Computed values

When gaseous Se(OH)(OiPr) (name: hydroxo(isopropoxo)selenium) is calculated with binary-encounter-Bethe (BEB) theory on G0W0 levels//ωB97X-D3(BJ) (remark: not checked against measurements), the total electron-impact ionization cross section at 70 eV is 16.5 Å², the total electron-impact ionization cross section at 100 eV is 16.1 Å², the total electron-impact ionization cross section at 200 eV is 12.9 Å², the total electron-impact ionization cross section at 500 eV is 7.64 Å² and the total electron-impact ionization cross section at 1000 eV is 4.64 Å².

We ran r²SCAN on Ag on the Pd site in Pd2Si (#189) (energetically preferred site among the inequivalent ones) and found that its QTAIM atomic charge q(Ag) is 0.12 e, its μ(Ag) is 0 μB, its relaxation volume ΔV_rel is 2.9 Å3, its shortest silver-silicon distance is 2.67 Å and its shortest silver-palladium distance is 2.79 Å.